nickel monoaluminide (Pm3̄m, no. 221), ruthenium dopant on a nickel site (RuNi), structure type: CsCl, supercell size: 108 sites by r2SCAN (remark: not checked against measurements) => site preference energy (by which it's more stable than Ru on Al's site, with the chemical potentials of the host's elements equally far below the pure elements') 2.31 eV
ruthenium metal (P6<sub>3</sub>/mmc), off-center substitutional Cl on the Ru site, 96-atom host supercell by r2SCAN (remark: not checked against measurements) => energetic preference for this site over interstitial Cl (any removed host atom referenced to the bulk) 3.17 eV